Simulation summary

* Fe2Rh4SnPb [Cmmm]: DFT-r2SCAN mean Pb–neighbor distance (12 nearest neighbors) 2.810 Å